DFT results

Formula, System, Functional, Remark, "up-minus-down polarization difference in n-type SBH, averaged over both electrodes [eV]", Eup − E_down per unit area [J/m^2], top-electrode voltage at which both polarization states are equally stable (to first order) [V]
shorted capacitor of wurtzite Al0.67Sc0.33N (0001) on Al(111) and under Ru(0001), "8 cation planes thick, ordered alloy with zigzag chains of the rarer cation, fcc Al and hcp Ru strained to fit the film, abrupt single-domain model", r2SCAN+rVV10, not checked against measurements; an electrode reconstructed, 0.29, -0.84, 0.39